{"compound": "Ni6InSb", "space_group": "P-6m2", "method": "vdW-DF2", "density of states N(E) averaged over approximately E_F ± 0.2 eV [states/eV per atom]": 0.879}
{"compound": "Sr6AsN", "space_group": "C2/m", "method": "TASK", "density of states N(E) averaged over approximately E_F ± 0.2 eV [states/eV per atom]": 0.674}
{"compound": "Hf2ZrGa3", "space_group": "Cmmm", "system": "+1.5% (001) biaxial strain", "method": "r²SCAN", "density of states N(E) averaged over approximately E_F ± 0.2 eV [states/eV per atom]": 0.618, "energy difference ΔE with respect to the unstrained lattice [meV/atom]": 4.678, "⟨σ_∥⟩ (tension positive) [GPa]": 2.631}
{"compound": "Pt5Pd", "space_group": "Cmmm", "system": "+3% shear deformation between [001] and [100]", "method": "MS0", "density of states N(E) averaged over approximately E_F ± 0.2 eV [states/eV per atom]": 1.611, "energy difference ΔE with respect to the unstrained lattice [meV/atom]": 2.907, "σ_shear [GPa]": 2.253}